[PBEsol ΔSCF on r2SCAN+rVV10 geometries] β-Si3N4 (0001) surface without adsorbates, Br atom (bonded to H, and to Si of the surface) of intact adsorbed HBr, 0.67 nm⁻² coverage (remark: its lab check passed, but had no case like this; the surface is metastable, as it has a lower form; at best metastable, as a reacted form is lower): BE(Br 3d5/2) relative to E_vac of the surface prior to adsorption (single-line experimental calibration) = 77.35 eV
[PBEsol ΔSCF on r2SCAN+rVV10 geometries] bare Ru(0001), Br atom (bonded to Hf, and to 3 Ru of the surface; one of 2 alike) of intact adsorbed HfBr4, coverage 0.99 per nm² (remark: its lab check passed, but had no case like this): Br 3d5/2 core-level binding energy relative to EF (calibrated against one experimental peak) = 69.74 eV
[RPBE ΔSCF on r2SCAN+rVV10 geometries] uncovered (111) face of copper, Br atom (bonded to 3 Cu of the surface) of reacted BBr3 (split into BBr2 (on Cu) and Br (on Cu)), 1.14 nm⁻² coverage (remark: its lab check passed, but had no case like this; other products may be lower): Br 3d5/2 core-level binding energy relative to EF (calibrated against one experimental peak) = 68.78 eV